First-principles data

Crystal & Space group & Functional & Result \\
\hline
Sc₄Rh₃Pd & P4/mmm & r2SCAN & ε2^inter(3 eV) 6.1; ε2^inter(5 eV) 13 \\
Sr₂ZnGa₃ & Cm & r2SCAN & ε2^inter(3 eV) 18; ε2^inter(5 eV) 4.2 \\
MgTi₂V & P4/mmm & r2SCAN & ε2^inter(0.5 eV) 33; ε2^inter(0.75 eV) 57; ε2^inter(1 eV) 35; ε2^inter(1.25 eV) 31; ε2^inter(1.5 eV) 28; ε2^inter(2 eV) 19 \\
Mg₂InSn₃ & P4/mmm & r2SCAN & ε2^inter(0.5 eV) 110; ε2^inter(0.75 eV) 72; ε2^inter(1 eV) 69; ε2^inter(1.25 eV) 46; ε2^inter(1.5 eV) 32; ε2^inter(2 eV) 23 \\
Hf₅Rh₆Au & Immm & r2SCAN & ε2^inter(0.5 eV) 53; ε2^inter(0.75 eV) 34; ε2^inter(1 eV) 26; ε2^inter(1.25 eV) 23; ε2^inter(1.5 eV) 21; ε2^inter(2 eV) 15 \\
Y₂Cu₃Zn & Fmmm & r2SCAN & ε2^inter(0.5 eV) 67; ε2^inter(0.75 eV) 63; ε2^inter(1 eV) 36; ε2^inter(1.25 eV) 24; ε2^inter(1.5 eV) 18; ε2^inter(2 eV) 7.3 \\
MgRhCu & Imma & r2SCAN & ε2^inter(3 eV) 11; ε2^inter(5 eV) 5.2 \\
Y₆InTe₅ & C2/m & r2SCAN+rVV10 & ε2^inter(3 eV) 4.7; ε2^inter(5 eV) 8.1 \\
Ca₃Pd₂As₄ & C2/m & r2SCAN & ε2^inter(3 eV) 11; ε2^inter(5 eV) 6.0 \\
Ca₄Pd₂Ag₃ & P-3m1 & r2SCAN & ε2^inter(0.5 eV) 67; ε2^inter(0.75 eV) 35; ε2^inter(1 eV) 25; ε2^inter(1.25 eV) 25; ε2^inter(1.5 eV) 21; ε2^inter(2 eV) 9.7 \\
ZrIn2 & I41/amd & r2SCAN & ε2^inter(0.5 eV) 52; ε2^inter(0.75 eV) 40; ε2^inter(1 eV) 31; ε2^inter(1.25 eV) 26; ε2^inter(1.5 eV) 24; ε2^inter(2 eV) 25 \\
Hf₂ZrPd & P4/mmm & r2SCAN & ε2^inter(0.5 eV) 85; ε2^inter(0.75 eV) 63; ε2^inter(1 eV) 41; ε2^inter(1.25 eV) 27; ε2^inter(1.5 eV) 37; ε2^inter(2 eV) 24 \\
Ca3Au & P21/m & r2SCAN & ε2^inter(3 eV) 2.2; ε2^inter(5 eV) 3.6 \\
Nb₂NiTe₆ & C2/m & r2SCAN+rVV10 & ε2^inter(3 eV) 12; ε2^inter(5 eV) 9.3 \\
Ta₂PtGa₃ & P6₃/mmc & r2SCAN & ε2^inter(0.5 eV) 62; ε2^inter(0.75 eV) 45; ε2^inter(1 eV) 33; ε2^inter(1.25 eV) 35; ε2^inter(1.5 eV) 23; ε2^inter(2 eV) 17 \\
ScTa₃Ru₄ & Pmmm & r2SCAN & ε2^inter(3 eV) 25; ε2^inter(5 eV) 16 \\